Formula; Symmetry; Functional; N(E) within ~0.2 eV of E_F [states/eV per atom]
W2NbIr; Ama2; hybrid DFT (HSE06); 0.698